Computed values

- orthorhombic TaNiB (Cmcm, #63), (131) face, spin-unpolarized: r2SCAN work function 4.08 eV
- rhombohedral LiCa$_3$YMg$_3$SeS$_7$ (R3m, #160): PBEsol density 3.05 g/cm³, energy above competing phases 29 meV/atom
- orthorhombic ScTiO$_3$ (Pnma, #62), (021) face: r2SCAN surface energy 1.40 J/m²
- zincblende MnS: HSE06 calculated band gap 3.50 eV
- tetragonal Zr$_2$TaSi$_2$ (P4/mbm, #127): PBEsol formation energy -0.91 eV per atom
- rhombohedral MoSi$_2$P$_4$ (R3m, #160), elements: metals: r2SCAN energy of the cheapest swap of two unlike atoms 6.01 eV
- monoclinic Hf$_3$CoIrCuInSb$_2$ (Pm, #6): r2SCAN net magnetic moment 0.00 μB per atom
- orthorhombic UFeAs (Pnma, #62), (210) face: r2SCAN (remark: on (210), N next to U, H to Fe and U) barrier to splitting adsorbed NH3 in r2SCAN 1.13 eV, barrier to splitting gaseous NH3 in r2SCAN 0.20 eV, energy of NH3's fragments side by side in r2SCAN -0.98 eV, transition-state energy for splitting NH3 in r2SCAN 0.2 eV